Simulation summary

Cs4AgAuPAs (space group Cm) by r2SCAN meta-GGA (remark: doubtful) -> mean high-frequency relative permittivity 6.225, directionally averaged long-wavelength refractive index 2.495